First-principles data

formula, space group, system, method, lowest optical phonon at the zone centre (negative if imaginary) [cm⁻¹]
TiVSi4, Amm2, -, MACE-MPA-0 (machine-learned potential), 150.1
La2NiAlO6, P4/mmm, -, PET-OMat-S (machine-learned potential), -125.8
AlCu, P4/mmm, +2.25% (001) biaxial strain, PBE+D3, 237.8
ordered Zr0.25Ti1.75N, Amm2, uniaxial strain ε = -2% along [001], PET-MAD-S 1.6 (machine-learned potential), 127.0